Task: estimate the RPBE-D3//r2SCAN+rVV10 result for AlMe3 adsorbed on a free monolayer of MoSe2 (coverage 0.66 per nm², intact) (remark: not checked against measurements; counts from the monomer, though the vapour can be largely dimers).
Answer: adsorbate binding energy Eb (more negative = stronger binding) -0.61 eV

Task: estimate the RPBE-D3//r2SCAN+rVV10 result for AlCl3 on an initially clean, non-crystalline Al2O3 surface (coverage 0.90 per nm², intact) (remark: not checked against measurements; partly dissociated, with a bond stretched by over 18%; one small patch, and a learned potential made the glass; counts from the monomer, though the vapour can be largely dimers; a bond of the surface opens).
Answer: adsorbate binding energy Eb (more negative = stronger binding) -3.15 eV

Task: estimate the r2SCAN+rVV10//rev-vdW-DF2 result for the SiH2Cl2 adsorbate on a NiSi(111) slab with Ni/Si termination and 1.9 preadsorbed C5H5 per nm² (1.54 nm² cell) (remark: the same calculation in rev-vdW-DF2 missed its lab check on clean surfaces; an adsorbed state may be short-lived).
Answer: adsorption energy ΔE_ads (exothermic negative) -0.48 eV

Q: What does CCSD(T)-corrected RPA+rSE//r2SCAN+rVV10 give for HCl on fully dehydroxylated α-quartz SiO2(0001), closed by siloxane bridges (coverage 0.70 per nm², intact) (remark: not checked against measurements)?
A: The adsorbate binding energy Eb (more negative = stronger binding) is -0.19 eV.

Q: What does ωB97M-V//r2SCAN+rVV10 give for SiMe4 adsorbed on fluorinated monoclinic ZrO2(-111), with 18.0 F per nm² (coverage 0.75 per nm², intact) (remark: not checked against measurements; the surface is metastable, as it has a lower form)?
A: The adsorbate binding energy Eb (more negative = stronger binding) is -0.46 eV.

Q: What does r2SCAN+rVV10 give for AlCl3 adsorbed on hydroxylated MgO(111), with 13.1 bridging OH per nm² (coverage 1.09 per nm², intact) (remark: not checked against measurements; counts from the monomer, though the vapour can be largely dimers)?
A: The adsorbate binding energy Eb (more negative = stronger binding) is -2.94 eV.

Q: What does r2SCAN+rVV10 give for SF6/Si(100)-(2×1)-H (one H bonded to each dimer atom) (coverage 0.85 per nm², intact) (remark: not checked against measurements; at best metastable, as a reacted form is lower in r2SCAN+rVV10)?
A: The adsorbate binding energy Eb (more negative = stronger binding) is -0.23 eV.

Task: estimate the r2SCAN+rVV10 result for HCOOH adsorbed on TiN(111) with a full monolayer of NH at the next N lattice sites (coverage 1.08 per nm², intact) (remark: not checked against measurements; an idealized termination).
Answer: adsorbate binding energy Eb (more negative = stronger binding) -0.57 eV

Q: What does HSE06-D3//r2SCAN+rVV10 give for trisilylamine adsorbed on Si0.5Ge0.5(100)-(2×1), with one Cl on each dimer atom (coverage 0.82 per nm², intact) (remark: not checked against measurements; one random arrangement of the alloy; at best metastable, as a reacted form is lower in r2SCAN+rVV10)?
A: The adsorbate binding energy Eb (more negative = stronger binding) is -0.45 eV.

Q: What does rev-vdW-DF2//r2SCAN+rVV10 give for SiMe3(NHSiMe3) adsorbed on bare anatase TiO2(101) (coverage 0.52 per nm², intact) (remark: not checked against measurements)?
A: The adsorbate binding energy Eb (more negative = stronger binding) is -0.83 eV.

Task: estimate the RPBE-D3//r2SCAN+rVV10 result for SiCl2 adsorbed on a free monolayer of MoS2 (coverage 0.72 per nm², intact) (remark: not checked against measurements).
Answer: adsorbate binding energy Eb (more negative = stronger binding) -0.57 eV

Task: estimate the r2SCAN+rVV10//rev-vdW-DF2 result for NH3 adsorbed on Ru(0001) precovered with 0.6 cymene per nm² (1.59 nm² cell, cymene: p-cymene) (remark: the same calculation in rev-vdW-DF2 missed its lab check on clean surfaces).
Answer: adsorption energy ΔE_ads (exothermic negative) -1.13 eV

Q: What does rev-vdW-DF2//r2SCAN+rVV10 give for CH3F on β-Si3N4(0001) with surface coverages of 6.0 NH2/nm² and 6.0 NH/nm² (coverage 0.67 per nm², intact) (remark: not checked against measurements)?
A: The adsorbate binding energy Eb (more negative = stronger binding) is -0.23 eV.

Q: What does r2SCAN+rVV10 give for ZrCl4 adsorbed on bare Cu2O(111) (coverage 0.81 per nm², intact) (remark: not checked against measurements; partly dissociated, with a bond stretched by over 18%; the gap nearly closes, so it's sensitive to the cell and method; a bond of the surface opens)?
A: The adsorbate binding energy Eb (more negative = stronger binding) is -3.94 eV.

Task: estimate the rev-vdW-DF2//r2SCAN+rVV10 result for H2O on InP(100)(2×2) terminated by P dimers carrying one H per dimer (coverage 0.72 per nm², intact) (remark: not checked against measurements).
Answer: adsorbate binding energy Eb (more negative = stronger binding) -0.36 eV

Task: estimate the RPBE//rev-vdW-DF2 result for Ir(EtCp)(chd) adsorbed on Ir(111) precovered with 1.2 (EtCp) per nm² (1.61 nm² cell, chd: 1,3-cyclohexadiene) (remark: the same calculation in rev-vdW-DF2 missed its lab check on clean surfaces).
Answer: adsorption energy ΔE_ads (exothermic negative) 1.02 eV and change in adsorption energy relative to the clean surface (positive = weaker binding) 0.47 eV

Task: estimate the rev-vdW-DF2//r2SCAN+rVV10 result for HF on the chlorinated monoclinic HfO2(-111) slab, terminal Cl at 2.3 nm⁻² and bridging Cl at 6.9 nm⁻² (coverage 0.76 per nm², intact) (remark: not checked against measurements; at best metastable, as a reacted form is lower in r2SCAN+rVV10).
Answer: adsorbate binding energy Eb (more negative = stronger binding) -0.32 eV

Q: What does RPBE-D3//r2SCAN+rVV10 give for HfCp2Me2 adsorbed on bare α-MoO3(010) (coverage 0.77 per nm², intact) (remark: not checked against measurements; partly dissociated, with a bond stretched by over 18%; the gap nearly closes, so it's sensitive to the cell and method; at best metastable, as a reacted form is lower in r2SCAN+rVV10)?
A: The adsorbate binding energy Eb (more negative = stronger binding) is -0.94 eV.

Task: estimate the vdW-DF2 result for 1,2,4-triazole adsorbed on Co(0001), with a full layer of H in fcc hollows (coverage 1.19 per nm², intact) (remark: not checked against measurements).
Answer: adsorbate binding energy Eb (more negative = stronger binding) -0.35 eV

Task: estimate the rev-vdW-DF2//r2SCAN+rVV10 result for MoCl5 adsorbed at the bare (001) face of monoclinic WO3 (coverage 0.92 per nm², intact) (remark: not checked against measurements).
Answer: adsorbate binding energy Eb (more negative = stronger binding) -1.18 eV

Task: estimate the optB88-vdW//rev-vdW-DF2 result for SiH3OC(CH3)(CHC(CH3)(O))/Rh(211) (remark: the same calculation in rev-vdW-DF2 missed its lab check; a lower, chelated state may have been missed).
Answer: adsorption energy ΔE_ads (exothermic negative) -2.43 eV and E_f (vs. CH4(g), H2O(g), SiH4(g), H2(g)) 2.57 eV

Task: estimate the RPBE//rev-vdW-DF2 result for SiHCl3 bound to the silicon-terminated (10-11) face of hexagonal-phase MoSi2 (remark: the same calculation in rev-vdW-DF2 missed its lab check).
Answer: adsorption energy ΔE_ads (exothermic negative) 0.22 eV and formation energy taking HCl(g), SiH4(g) and H2(g) as reference states -1.92 eV

Q: What does RPBE give for S adatom on a bare RuAl(110) slab (coverage 1.00 per nm²) (remark: the same calculation in r2SCAN+rVV10 missed its lab check)?
A: The adsorbate binding energy Eb (more negative = stronger binding) is -4.84 eV.

Task: estimate the rev-vdW-DF2 result for MoOF4* on Mo(111) (remark: this method missed its lab check; some starts fell apart, so it may be short-lived).
Answer: adsorption energy ΔE_ads (exothermic negative) -4.67 eV and E_form using solid Mo and HF, H2O and H2 gases as references -5.93 eV